Computed values

Pd2AuZn (P4/mmm), neutral palladium-on-zinc antisite (PdZn), 32-atom cell, from the pure elements by r2SCAN -> E_form 1.3 eV
Ga3AlSb4 (C2221), neutral gallium-site vacancy (VGa) (site 2 of 2), 32-atom cell, from the pure elements by HSE06 (remark: doubtful: it includes the strain energy of another functional's geometry) -> E_form 3.2 eV
Ba2PdCuAl6 (R-3m), neutral aluminum-on-copper antisite (AlCu), 40-atom cell, from the pure elements by TPSS (remark: doubtful: it includes the strain energy of another functional's geometry) -> E_form 0.1 eV
BaCaMgTe3 (Cmcm), neutral Te vacancy (6-fold site), 36-atom cell, from the pure elements by PBEsol -> E_form 3.2 eV
Cs2IrFCl5 (I4mm), neutral chlorine-site vacancy (VCl) (site 2 of 2), 36-atom cell, from the pure elements by PBEsol -> E_form 1.9 eV
Zr4CO (P2/m), neutral zirconium-site vacancy (VZr) (next to 1 C and 2 O), 24-atom cell, from the pure elements by r2SCAN -> E_form 3.1 eV
Zr2MoAu (P4/mmm), neutral molybdenum-on-zirconium antisite (MoZr), 32-atom cell, from the pure elements by r2SCAN+SOC -> E_form 1.2 eV
TiMo2TaSi4 (Pmm2), neutral silicon-site vacancy (VSi) (next to 4 Mo, 6 Si, 1 Ta and 1 Ti), 32-atom cell, from the pure elements by rSCAN (remark: doubtful: it includes the strain energy of another functional's geometry) -> E_form 1.9 eV